How well do first-principles methods describe TiP-type HfP (P63/mmc)?

Density
- calculated, DFT (r2SCAN): 9.68 g/cm³
- calculated, DFT (PBEsol): 9.867 g/cm³
- expt.: 9.78 g/cm³ (X-ray)
- expt.: 9.742 g/cm³ (X-ray)

Lattice constant a
- calculated, DFT (PBEsol): 3.627 Å
- calculated, DFT (r2SCAN): 3.665 Å
- expt.: 3.65 Å (TiAs type, 298 K)
- expt.: 3.651 Å (hexagonal)

Lattice constant c
- calculated, DFT (PBEsol): 12.3 Å
- calculated, DFT (r2SCAN): 12.35 Å
- expt.: 12.38 Å (TiAs type, 298 K)
- expt.: 12.37 Å (hexagonal)